First-principles data

formula  case  method  remark  result
GaAs  B dopant on a Ga site neighboring an interstitial H atom, charge 0, C3v symmetry, local vibrational mode: the highest of 4, mainly a stretch of B-H  DFT (r2SCAN)  -  harmonic wavenumber ν̃ 2033 cm-1; harmonic vibrational frequency (64-site supercell, single k-point) 2002 cm-1; harmonic wavenumber with deuterium substituted for the hydrogen atom of the defect 1493 cm-1; harmonic wavenumber ν̃ after ¹¹B → ¹⁰B isotope substitution of the defect boron atom 2041 cm-1
breaking of the Ge-O bond in a cluster model of GeO$_2$, Ge(OH)$_2$F-OGe(OH)$_3$, on reaction with F⁻ in the aqueous phase  3 further explicit waters, etchant at 1 mol/L, associative path  ωB97M-V/SMD//B3LYP-D4  this method missed its lab check  Gibbs free energy of the third intermediate (adduct) relative to the separated reactants at 25 °C 2.9 kJ mol⁻¹; ΔG(isolated reactants → Ge–O cleavage TS4) at 25 °C 4.0 kJ mol⁻¹; Gibbs free energy of the product complex relative to the separated reactants at 25 °C -26.0 kJ mol⁻¹
zinc blende Al0.75Sc0.25N with B on 8.33% of the cation sites  stress-free, one quasi-random Al32Sc12B4N48 cell  DFT (r2SCAN)  not checked against measurements  E − E$_{wz}$ 96.0 meV per formula unit
surface-hydroxylated m-ZrO$_2$(-111) (4.5 OH_br/nm²)  O atom (in C6H18N3O3Zr; bonded to H and O; accepting an H bond from O, donating an H bond to O) of the adsorbed product of the step O-Zr(NMe2)3* + O3 → O-Zr(NMe2)2(NMeCH2-OOOH)* (earlier: Zr(NMe2)4 binds at O-H and loses NMe2 as HNMe2), coverage 0.75 per nm²  r²SCAN ΔSCF on r²SCAN+rVV10 geometries  not checked against measurements; the product may have lower forms  initial-state part of the O 1s XPS chemical shift relative to oxygen bonded to one neighboring oxygen in O$_3$ vapor -0.80 eV
gaseous SiMe(OMe)  name: methoxo(methyl)silicon  B2GP-PLYP-D3(BJ)//ωB97X-D3(BJ)  not checked against measurements; more diffuse functions might bind the anion more; the ion is at best metastable  adiabatic electron affinity 0.06 eV; VDE (anion) 0.22 eV
amorphous Si3N4 with 4.3 NH2 and 4.3 NH per nm²  reaction N-H* + HfCl4 → N-HfCl3* + HCl at a full inhibitor layer of benzoic acid (bound by PhCOOH + NH2* → C7H5O2* + NH3; 4.3 per nm²), 1.16 nm² cell  HSE06-D3(BJ)//r²SCAN+rVV10  not checked against measurements; from a constrained structure, not a true saddle; its edge-sharing tetrahedra may be unusually reactive; one patch of a glass that a learned potential made; the slab has a lower form  saddle-point energy relative to the isolated reactants 2.79 eV; activation barrier relative to the adsorbed state 3.30 eV; change in transition-state energy on inhibition, inhibited minus uninhibited, most favourable site on each surface 4.29 eV
zinc-blende BN  interstitial Cu atom, in the lowest form on its migration path  DFT (r2SCAN)  not checked against measurements  algebraically smallest eigenvalue of P$_{ij}$, the elastic dipole tensor, in the +1 charge state with E$_F$ at the valence-band edge (positive if the crystal expands) 21.3 eV; intermediate principal value of the elastic dipole tensor (positive = expansive) for charge state +1, Fermi level at the VBM 50.4 eV; largest eigenvalue of the defect force-dipole tensor at charge +1, with the Fermi level at the valence band edge (positive when the defect expands the lattice) 50.4 eV
isolated neutral Mg–Lu diatomic system  lowest electronic state found, classical scattering by the repulsive part of the potential, by centre-of-mass energy  scalar-relativistic CCSD(T)  not checked against measurements  diffusion cross section at 100 eV 3.84 Å²; diffusion cross section at 300 eV 2.19 Å²; diffusion cross section at 1000 eV 1.11 Å²; diffusion cross section at 3000 eV 0.560 Å²